Computed values

According to HSE06 ΔSCF on r2SCAN geometries, a strontium-for-zirconium substitution in baddeleyite (zirconia) (charge -2, atom: O with 2 Zr at 1.95 to 2.06 Å and 1 Sr at 2.30 Å, 2.3 Å from the defect) (remark: such values missed their lab check) has an oxygen 1s core-electron binding energy minus its value at the same site in the defect-free lattice of -0.93 eV and an O 1s binding energy minus its site-averaged value in the defect-free lattice of -1.18 eV.
According to HSE06 ΔSCF on r2SCAN+rVV10 geometries, an O atom (in C3H9O3Si; bonded to H and O; accepting an H bond from O, donating an H bond to O) of the adsorbed product of the step O-SiMe3* + O3 → O-SiMe2(CH2-OOOH)* (earlier: SiMe3(NMe2) binds at O-H and loses NMe2 as HNMe2) on OH-terminated α-cristobalite SiO$_{2}$(101) bearing 4.9 single Si–OH groups per square nanometer (surface coverage 0.61 nm⁻²) (remark: not checked against measurements; the product may have lower forms; less sure, as electrons probably drifted into a level that the hole pulls down) has a ΔE$_{B}$(O 1s) relative to O-bound O in O$_{3}$ gas of -1.87 eV.
At the r2SCAN ΔSCF level, an O atom (of a hydroxyl; neighbours Zn at 2.05 Å (which has 5 O), Zn at 2.08 Å (5 O), In at 2.34 Å (5 O); H at 0.973 Å; 0.97 Å from the defect) at interstitial H (charge +1; as a hydroxyl; nearest metals Zn at 2.5 Å, Zn at 2.6 Å, In at 2.7 Å, Zn at 2.9 Å and Zn at 3.0 Å) in amorphous InGaZnO4 (cooled at 3 K/ps) (remark: a learned potential made the glass; without the cell's charged background, about 0.2 eV higher per unit of positive charge) shows an O 1s binding energy relative to the average for oxygen in the defect-free film of 1.46 eV.
According to r2SCAN ΔSCF, an O atom (neighbours Ga at 1.81 Å (which has 4 O), Ga at 1.82 Å (4 O); 3.42 Å from the defect) at an O vacancy holding one H (charge -1; as H on metal; the missing O was bonded to 1 In, 1 Ga and 1 Zn; nearest metals Zn at 1.5 Å, Ga at 1.6 Å, In at 2.4 Å, Ga at 3.1 Å and Zn at 3.3 Å) in amorphous In-Ga-Zn-O (In:Ga:Zn = 1:3:2) (remark: not checked against measurements; a learned potential made the glass; the structure isn't a minimum in HSE06; metals trap two of the electrons, and in HSE06 such forms are almost never as stable as charge +1; without the cell's charged background, about 0.2 eV higher per unit of positive charge) has an O 1s binding energy relative to the average for oxygen in the defect-free film of -0.66 eV.
At the LAK ΔSCF on r2SCAN geometries level, an O atom (neighbours In at 2.04 Å (which has 5 O), In at 2.24 Å (5 O), In at 2.26 Å (6 O), In at 2.29 Å (7 O); 2.7 Å from the defect) at an O vacancy (charge 0; the missing O was bonded to 4 In; nearest metals In at 1.6 Å, In at 1.8 Å, In at 2.4 Å, In at 2.5 Å and In at 3.7 Å) in In$_{2}$O$_{3}$ in the amorphous phase (remark: not checked against measurements; a learned potential made the glass) shows an O 1s binding energy relative to the average for oxygen in the defect-free film of 0.36 eV.
According to LAK ΔSCF on r2SCAN geometries, an O atom (neighbours Zn at 1.85 Å (which has 4 O), In at 2.09 Å (5 O), In at 2.19 Å (4 O), Zn at 2.42 Å (4 O); 2.55 Å from the defect) at an O vacancy holding one H (charge +1; as H on metal; the missing O was bonded to 2 In and 1 Zn; nearest metals In at 1.9 Å, In at 2.2 Å, Zn at 3.0 Å, Ga at 3.2 Å and In at 3.7 Å) in amorphous In-Ga-Zn-O (In:Ga:Zn = 3:1:1) (remark: not checked against measurements; a learned potential made the glass; includes a lasting rearrangement of the glass; without the cell's charged background, about 0.2 eV higher per unit of positive charge) has an O 1s binding energy relative to the average for oxygen in the defect-free film of 0.19 eV.
At the HSE06 ΔSCF on r2SCAN geometries level, an O atom (neighbours Zn at 1.88 Å (which has 3 O), Ga at 1.97 Å (4 O), Zn at 2.04 Å (4 O), Zn at 2.07 Å (4 O); 2.38 Å from the defect) at an O vacancy (charge +2; the missing O was bonded to 1 Ga and 3 Zn; nearest metals Ga at 2.1 Å, Zn at 2.4 Å, Zn at 2.4 Å, Zn at 2.6 Å and Zn at 2.9 Å) in amorphous In-Ga-Zn-O (In:Ga:Zn = 1:3:6) (remark: not checked against measurements; a learned potential made the glass; includes a lasting rearrangement of the glass; without the cell's charged background, about 0.2 eV higher per unit of positive charge) shows an O 1s binding energy relative to the average for oxygen in the defect-free film of 0.70 eV.
According to HSE06 ΔSCF on r2SCAN+rVV10 geometries, an O atom (in CO; bonded to C; accepting an H bond from N) of reacted CO (turned into CH2NO (with NH2 from the slab, on Si)) on β-Si3N4(0001) with 6.0 NH2 and 6.0 NH per nm² (coverage 0.67 per nm²) (remark: not checked against measurements; other products may be lower; less sure, as electrons probably drifted into a level that the hole pulls down) has an O 1s core-electron binding energy shift (ΔCEBE) relative to O bound to C in an isolated CO molecule of -7.80 eV.
At the PBEsol ΔSCF on r2SCAN+rVV10 geometries level, an O atom (in CO2; bonded to C; accepting an H bond from O) of reacted CO2 (inserted into a surface Ge-Si bond) on Si0.5Ge0.5(100), with OH on each dimer's Si and H on its Ge, on alternate sides of the row (coverage 0.82 per nm²) (remark: not checked against measurements; one random arrangement of the alloy; other products may be lower; less sure, as electrons probably drifted into a level that the hole pulls down) shows an O 1s core-electron binding energy shift (ΔCEBE) relative to O bound to C in an isolated CO$_{2}$ molecule of -5.49 eV.
At the PBEsol ΔSCF on r2SCAN geometries level, a germanium-for-aluminum substitution next to an oxygen self-interstitial in corundum (alumina) (charge -3, atom: O with 4 Al at 1.88 to 1.92 Å and 4 O at 2.12 to 2.44 Å, part of the defect) (remark: such values missed their lab check) shows an O 1s core-level shift (CLS) referenced to the ideal bulk crystal of -2.41 eV.
At the HSE06 ΔSCF level, an O atom (bonded to 2 In at 2.19 to 2.22 Å and 2 Hf at 2.28 to 2.35 Å; 0.3 Å into the amorphous In2O3 from the interface) in a stack of amorphous In$_{2}$O$_{3}$ with an amorphous HfO$_{2}$ overlayer (remark: atoms' shifts narrowly missed their lab check; one small model of the interface) shows an O 1s core-electron binding energy shift (ΔCEBE), with the a-In$_{2}$O$_{3}$ interior average set to zero of 0.32 eV.
According to r2SCAN ΔSCF, an O atom (neighbours Ga at 2.03 Å (which has 5 O), In at 2.03 Å (4 O), In at 2.14 Å (5 O), In at 2.39 Å (7 O); 2.75 Å from the defect) at an O vacancy (charge +2; the missing O was bonded to 3 In and 1 Zn; nearest metals In at 2.4 Å, Zn at 2.5 Å, In at 2.6 Å, In at 2.6 Å and In at 3.4 Å) in amorphous In-Ga-Zn-O (In:Ga:Zn = 2:1:1) (remark: not checked against measurements; a learned potential made the glass; without the cell's charged background, about 0.2 eV higher per unit of positive charge) has an O 1s binding energy relative to the average for oxygen in the defect-free film of 0.40 eV.
According to r2SCAN ΔSCF on HSE06 geometries, an O atom (bonded to 2 Si at 1.63 to 1.64 Å with an angle of 125°; 2.5 Å from the defect's centre; 1.1 Å into the amorphous SiO2 from the interface) at interstitial H (charge +1; 1.4 Å into the Si from the interface) in a stack of SiO$_{2}$ layer on the (110) surface of silicon (remark: atoms' shifts narrowly missed their lab check; one small model of the interface) has an O 1s chemical shift from the average binding energy in the bulk-like region of the amorphous SiO$_{2}$ in the absence of the defect of -0.34 eV.
According to HSE06 ΔSCF on r2SCAN geometries, an O atom (neighbours Zn at 1.93 Å (which has 4 O), Zn at 1.96 Å (4 O), Zn at 2.00 Å (4 O), In at 2.29 Å (5 O); 2.48 Å from the defect) at an O vacancy (charge +2; the missing O was bonded to 1 In, 1 Ga and 2 Zn; nearest metals Zn at 2.1 Å, Zn at 2.1 Å, In at 2.4 Å, Ga at 2.6 Å and In at 3.0 Å) in amorphous In-Ga-Zn oxide (In:Ga:Zn = 2:1:3) (remark: not checked against measurements; a learned potential made the glass; without the cell's charged background, about 0.2 eV higher per unit of positive charge) has an O 1s binding energy relative to the average for oxygen in the defect-free film of 0.41 eV.
According to HSE06 ΔSCF on r2SCAN geometries, a nitrogen-for-selenium substitution next to an oxygen-for-selenium substitution in 2H-tungsten diselenide (2H polytype, at the measured lattice, charge -1, atom: O with 3 W at 2.09 Å and 1 N at 2.40 Å, part of the defect) (remark: such values missed their lab check) has an O 1s core-level binding energy shift relative to substitutional O on the Se site in charge state 0 of -0.75 eV.
According to HSE06 ΔSCF on r2SCAN+rVV10 geometries, an O atom (bonded to Mo) of intact adsorbed MoOCl4 on hydroxylated m-HfO$_{2}$($\bar{1}$11) with terminal and bridging OH coverages of 2.3 and 2.3 nm⁻² (surface coverage 0.76 nm⁻²) (remark: not checked against measurements; partly dissociated, with a bond stretched by over 18%; a bond of the surface opens; less sure, as electrons probably drifted into a level that the hole pulls down) has an O 1s core-electron binding energy shift (ΔCEBE) relative to O bound to Mo in an isolated MoOCl$_{4}$ molecule of -2.29 eV.
At the PBEsol ΔSCF on r2SCAN+rVV10 geometries level, an O atom (in C5H7O2; bonded to C, and to Ga of the surface; one of 2 alike) of reacted acetylacetone (enol) (split into C5H7O2 (on Ga) and H (on O)) on bare β-Ga2O3(010) (coverage 0.73 per nm²) (remark: not checked against measurements; the surface is metastable, as it has a lower form; other products may be lower) shows a shift in oxygen 1s binding energy from that of oxygen bonded to carbon in acetylacetone vapor of 1.00 eV.
At the HSE06 ΔSCF on r2SCAN geometries level, an O atom (neighbours In at 2.08 Å (which has 5 O), In at 2.11 Å (4 O), In at 2.15 Å (5 O); 2.4 Å from the defect) at an O vacancy (charge 0; the missing O was bonded to 4 In; nearest metals In at 1.7 Å, In at 2.1 Å, In at 2.2 Å, In at 2.4 Å and Ga at 3.4 Å) in amorphous In-Ga-Zn-O (In:Ga:Zn = 3:1:2) (remark: not checked against measurements; a learned potential made the glass; includes a lasting rearrangement of the glass) shows an O 1s binding energy relative to the average for oxygen in the defect-free film of -0.52 eV.
According to PBEsol ΔSCF on r2SCAN+rVV10 geometries, an O atom (bonded to C, and to Al of the surface) of intact adsorbed acetylacetone (enol) on AlN(10$\bar{1}$0) (clean surface) (surface coverage 1.08 nm⁻²) (remark: not checked against measurements; at best metastable, as a reacted form is lower) has a shift in oxygen 1s binding energy from that of oxygen bonded to carbon in acetylacetone vapor of -0.91 eV.
According to LAK ΔSCF on r2SCAN geometries, an O atom (neighbours Ga at 1.81 Å (which has 4 O), In at 2.08 Å (5 O), In at 2.20 Å (6 O); 2.58 Å from the defect) at interstitial H (charge -1; as H on metal; nearest metals In at 1.8 Å, Ga at 2.7 Å, In at 2.8 Å, Ga at 2.9 Å and Ga at 3.1 Å) in amorphous oxide of In and Ga in the atomic ratio 1:1 (remark: not checked against measurements; a learned potential made the glass; usually not the lowest form at this charge; without the cell's charged background, about 0.2 eV higher per unit of positive charge) has an O 1s binding energy relative to the average for oxygen in the defect-free film of -0.46 eV.
According to HSE06 ΔSCF on r2SCAN geometries, an O atom (neighbours Ga at 1.84 Å (which has 4 O), Ga at 1.90 Å (5 O), In at 2.34 Å (6 O)) in amorphous In-Ga-Zn oxide (In:Ga:Zn = 2:2:1) (defect-free, quenched sample 1) (remark: not checked against measurements; a learned potential made the glass) has an O 1s binding energy relative to the average for oxygen in the defect-free film of 0.45 eV.
According to LAK ΔSCF on r2SCAN geometries, an O atom (neighbours Ga at 1.82 Å (which has 4 O), Zn at 1.89 Å (4 O), Zn at 1.94 Å (4 O)) in amorphous In-Ga-Zn oxide (In:Ga:Zn = 1:1:4) (defect-free, quenched sample 4) (remark: not checked against measurements; a learned potential made the glass) has an O 1s binding energy relative to the average for oxygen in the defect-free film of -0.12 eV.
According to r2SCAN ΔSCF on r2SCAN+rVV10 geometries, an O atom (in C5MoO5; bonded to C; one of 5 alike) of reacted Mo(CO)6 (split into C5MoO5 (on Ge) and CO (on Ge)) on bare Ge(100), with buckled dimers (p(2×2)) (coverage 0.78 per nm²) (remark: not checked against measurements; other products may be lower; less sure, as electrons probably drifted into a level that the hole pulls down) has a core-level O 1s binding-energy shift (relative to O bonded to C in gaseous hexacarbonylmolybdenum) of -1.96 eV and a final-state (screening) part of the O 1s shift (relative to O bonded to C in gaseous hexacarbonylmolybdenum) of -1.79 eV.
At the HSE06 ΔSCF on r2SCAN geometries level, P on C's site next to interstitial O in 4H-SiC in P63mc (4H polytype, charge -1, on the C site with 4 Si at 1.89 Å, atom: O with 3 Si at 1.65 to 1.73 Å, part of the defect) (remark: such values missed their lab check) shows an O 1s core-level binding energy shift relative to substitutional O on the C site in charge state +2 of -4.77 eV.
At the r2SCAN ΔSCF level, an O atom (of a hydroxyl; neighbours In at 2.24 Å (which has 6 O), In at 2.28 Å (6 O), In at 2.36 Å (6 O); H at 0.974 Å; 0.97 Å from the defect) at interstitial H (charge +1; as a hydroxyl; nearest metals In at 2.5 Å, In at 2.6 Å, In at 2.7 Å, In at 2.9 Å and In at 3.1 Å) in amorphous In-Ga-Zn-O (In:Ga:Zn = 10:1:1) (remark: a learned potential made the glass; includes a lasting rearrangement of the glass; without the cell's charged background, about 0.2 eV higher per unit of positive charge) shows an O 1s binding energy relative to the average for oxygen in the defect-free film of 1.96 eV.
At the HSE06 ΔSCF on r2SCAN geometries level, an O atom (neighbours Ga at 2.03 Å (which has 5 O), Zn at 2.07 Å (4 O), In at 2.13 Å (6 O), In at 2.25 Å (5 O); 2.52 Å from the defect) at an O vacancy holding two H (charge 0; as two H on metals; the missing O was bonded to 2 In and 1 Ga; nearest metals Ga at 1.8 Å, In at 2.1 Å, Zn at 3.0 Å, In at 3.2 Å and Zn at 3.4 Å) in amorphous In-Ga-Zn-O (In:Ga:Zn = 5:1:6) (remark: not checked against measurements; a learned potential made the glass; includes a lasting rearrangement of the glass) shows an O 1s binding energy relative to the average for oxygen in the defect-free film of -0.48 eV.
According to LAK ΔSCF on r2SCAN geometries, an O atom (bonded to 3 Hf at 2.07 to 2.27 Å; 2.3 Å from the defect's centre; 4.7 Å into the monoclinic HfO2(010) from the electrode's outer plane) at an O vacancy (4.3 Å into the monoclinic HfO2(010) from the electrode's outer plane) in a stack of O-enriched TiN(001)/monoclinic HfO$_{2}$(010)/TiN(001) heterostructure (O excess of 3.7 nm⁻²) (remark: atoms' shifts narrowly missed their lab check; one small model of the interface; includes a wider rearrangement of the stack) has an E$_{B}$(O 1s, with defect) − E$_{B}$(O 1s, same atom without defect) of -0.04 eV.
At the LAK ΔSCF on r2SCAN geometries level, an O atom (of a hydroxyl; neighbours Ga at 1.88 Å (which has 4 O), Zn at 2.07 Å (5 O), Zn at 2.27 Å (5 O); H at 1.001 Å; 1.0 Å from the defect) at interstitial H (charge +1; as a hydroxyl; nearest metals Ga at 2.2 Å, Zn at 2.4 Å, Zn at 2.5 Å, Zn at 2.6 Å and Ga at 2.7 Å) in amorphous Ga-Zn oxide (Ga:Zn = 1:1) (remark: a learned potential made the glass; without the cell's charged background, about 0.2 eV higher per unit of positive charge) shows an O 1s binding energy relative to the average for oxygen in the defect-free film of 2.03 eV.
At the r2SCAN ΔSCF level, a titanium-for-yttrium substitution in cubic yttrium oxide (charge +1, on the Y site with 6 O at 2.28 Å, atom: O with 1 Ti at 2.03 Å and 3 Y at 2.32 to 2.37 Å, 2.0 Å from the defect) (remark: such values missed their lab check) shows an O 1s core-level shift (CLS) referenced to the ideal bulk crystal of 0.38 eV, an O 1s BE shift due to initial-state effects, relative to the perfect lattice of 0.61 eV and a final-state relaxation contribution to the O 1s BE shift from the perfect-lattice value of -0.23 eV.
At the PBEsol ΔSCF on HSE06 geometries level, an O atom (bonded to 1 N at 1.49 Å, 1 Ga at 1.91 Å and 1 Zn at 2.19 Å; bonded to the added N; 6.0 Å into the amorphous InGa3Zn2O8 from the interface) at an O vacancy with added N (charge +1; 6.7 Å into the amorphous InGa3Zn2O8 from the interface) in a stack of amorphous HfO2 on amorphous InGa3Zn2O8 (remark: atoms' shifts narrowly missed their lab check; one small model of the interface; includes a wider rearrangement of the stack) shows an O 1s chemical shift from the average binding energy in the bulk-like region of the amorphous InGa$_{3}$Zn$_{2}$O$_{8}$ in the absence of the defect of 1.98 eV, an initial-state part of ΔE$_{B}$(O 1s) w.r.t. the mean E$_{B}$ of interior sites in amorphous InGa$_{3}$Zn$_{2}$O$_{8}$ with the defect absent of 1.94 eV and a final-state shift ΔE$_{FS}$(O 1s) vs. the mean line inside a-InGa$_{3}$Zn$_{2}$O$_{8}$ without the defect of 0.04 eV.
At the PBEsol ΔSCF on HSE06 geometries level, an O atom (bonded to 1 H at 0.96 Å, 2 Zn at 1.97 to 2.08 Å and 1 In at 2.22 Å; bonded to the added H; 2.9 Å into the amorphous InGaZn4O7 from the interface) at Al on Zn's site with added H (charge +2; 2.2 Å into the amorphous InGaZn4O7 from the interface) in a stack of amorphous InGaZn$_{4}$O$_{7}$ with an amorphous Al$_{2}$O$_{3}$ overlayer (remark: atoms' shifts narrowly missed their lab check; one small model of the interface; includes a wider rearrangement of the stack) shows an E$_{B}$(O 1s, with defect) − E$_{B}$(O 1s, same atom without defect) of 2.20 eV, an initial-state O 1s binding energy shift relative to the same atom in the defect-free structure of 1.34 eV and a final-state (screening) contribution to the O 1s binding energy shift relative to the same atom in the defect-free structure of 0.86 eV.
According to r2SCAN ΔSCF, an O atom (of a hydroxyl; neighbours In at 2.24 Å (which has 6 O), In at 2.26 Å (6 O), In at 2.28 Å (3 O); H at 1.005 Å; 1.0 Å from the defect) at interstitial H (charge -1; as a hydroxyl; nearest metals In at 2.6 Å, Zn at 2.7 Å, In at 2.8 Å, Zn at 2.8 Å and Zn at 2.9 Å) in amorphous oxide of In and Zn in the atomic ratio 1:2 (remark: a learned potential made the glass; metals trap two of the electrons, and in HSE06 such forms are almost never as stable as charge +1; includes a lasting rearrangement of the glass; without the cell's charged background, about 0.2 eV higher per unit of positive charge) has an O 1s binding energy relative to the average for oxygen in the defect-free film of 0.76 eV.